{"formula": "tetragonal Zr-Pd-Zn compound Zr6PdZn", "sg": "I4/mmm", "xc": "DFT (r2SCAN)", "formation energy [eV/atom]": -0.2}
{"formula": "CaBi4O9", "sg": "P2/c", "xc": "DFT (r2SCAN)", "formation energy [eV/atom]": -1.4}
{"formula": "orthorhombic Fe-Co-Al compound Fe2Co3Al", "sg": "Cmmm", "xc": "DFT (r2SCAN)", "formation energy [eV/atom]": -0.3}
{"formula": "orthorhombic lanthanum aluminum telluride La2AlTe", "sg": "Cmcm", "xc": "DFT (r2SCAN)", "formation energy [eV/atom]": -1.1}
{"formula": "rutile TiO2", "xc": "r²SCAN+rVV10", "formation energy [eV/atom]": -3.4, "lab value": "formation enthalpy -944 kJ/mol (rutile, 298.15 K)"}
{"formula": "tetragonal Sc-Mg-Al compound ScMg2Al", "sg": "P4mm", "xc": "DFT (r2SCAN)", "formation energy [eV/atom]": -0.1}
{"formula": "triclinic silver vanadium oxide AgV2O6", "sg": "P-1", "xc": "DFT (r2SCAN)", "formation energy [eV/atom]": -2.0}
{"formula": "monoclinic Cu5VO10As", "sg": "P21/c", "xc": "r²SCAN+U", "formation energy [eV/atom]": -1.3}
{"formula": "monoclinic BeGeAsP", "sg": "Cc", "xc": "DFT (r2SCAN)", "formation energy [eV/atom]": -0.3}
{"formula": "WMn2B4", "sg": "Immm", "xc": "DFT (PBEsol)", "formation energy [eV/atom]": -0.4}
{"formula": "rhombohedral ZnMgTeSe", "sg": "R3m", "xc": "HSE06+D3", "formation energy [eV/atom]": -0.9}
{"formula": "rhombohedral magnesium zirconium oxide MgZrO3", "sg": "R-3", "xc": "DFT (r2SCAN)", "formation energy [eV/atom]": -3.4}